monoclinic Bi2BaS3O3 (space group Cm) by r²SCAN+D3(BJ) (remark: doubtful: it includes the strain energy of another functional's geometry) → formation energy from the elements -1.04 eV per atom